DFT results

PBEsol predicts that Bi substituting for Ge in Ge2SnTe4 (P-1) (1 in 10) has a unit-cell edge length a of 4.067 Å, a lattice constant b of 7.124 Å, a c-axis length of 8.221 Å, an average of the 6 shortest interatomic distances from the doping site of 3.089 Å and a volume change per atom of 2.198 %. PBEsol gives the (010) surface plane of orthorhombic MnAl<sub>2</sub> (Fddd) (9.8 Å thick film) a surface energy per unit area of 2.3 J/m². SevenNet-0 (machine-learned potential) gives tetragonal PdAsO<sub>4</sub> (I4<sub>1</sub>md) an atomic volume of 11 Å^3/atom. PBEsol predicts that the (10-10) surface of Mn3Ga (P63/mmc) (4.4 Å film) (remark: not the ground state; doubtful) has an average nearest-neighbor distance of 2.366 Å, a distance between the top and bottom atomic planes of the slab of 3.230 Å and a min. internuclear distance of 2.323 Å. r2SCAN+SOC predicts that trigonal Au<sub>2</sub>Cu<sub>3</sub>InSn<sub>6</sub> (P-3m1) (remark: doubtful: it includes the strain energy of another functional's geometry) has an E<sub>f</sub> of 0.0 eV/atom. PBEsol predicts that tetragonal Ag<sub>2</sub>AlBSe<sub>4</sub> (I-4) has a unit-cell edge length a of 5.759 Å, a c-axis length of 10.27 Å, a ρ<sub>calc</sub> of 5.553 g/cm³, an average nearest-neighbor distance of 2.247 Å and a min. internuclear distance of 2.070 Å. r²SCAN predicts that a neutral Ca-on-Bi antisite (next to 6 Bi, 4 Ca and 2 In) in Ca2InBi5 (I4/mmm) (32-atom cell, from the pure elements) has an E<sub>f</sub> of -1.1 eV. HSE06 predicts that orthorhombic Au<sub>2</sub>AgIn<sub>2</sub> (Pmmn) (remark: doubtful: it includes the strain energy of another functional's geometry) has an E<sub>f</sub> of -0.2 eV/atom.